First-principles data

crystal & symmetry & system & method & ionization potential (IP) [eV] \\
\hline
Rb2CdSnCl6 (10-10) surface & R-3, No. 148 & 4.4 Å thick layer & DFT-HSE06 & 6.93 \\